DFT results

formula & system & functional & remark & gallium-71 quadrupolar coupling C_Q [MHz] & η (EFG) \\
\hline
amorphous InGaZnO$_{4}$ (a-InGaZnO$_{4}$) & Ga atom (bonded to 5 O; 3.85 Å from the defect) at an O vacancy holding two H (charge 0; as two H on metals; the missing O was bonded to 3 In and 1 Zn; nearest metals Zn at 1.9 Å, In at 2.2 Å, In at 2.2 Å, In at 2.3 Å and Zn at 3.0 Å) & DFT-r2SCAN & such values missed their lab check; a learned potential made the glass & 9.9 & 0.46 \\